LDA gives CoAl [P213] (+1% uniaxial strain along [001]) an atomic volume of 12 Å³/atom.